DFT results

crystal	space group	case	method	remark	result
GeGaSbTe4	-	2D form, bilayer, 0° twist, Te atop Te	LDA	-	density of states within about 0.2 eV of the Fermi level 0.657 states/eV per atom
ordered Cd0.5Zn0.5Se0.5S0.5	P3m1	-	GGA-PBEsol	-	volume 23.4 Å³/atom
SnZnTe2	-	2D form, bilayer, one layer rotated by 180°, Te directly above Te	PBEsol+D3(BJ)	doubtful	ionization potential 5.68 eV
WSeTe	-	sheet, two layers, parallel, Se over W	RPBE	doubtful	ionization potential 3.94 eV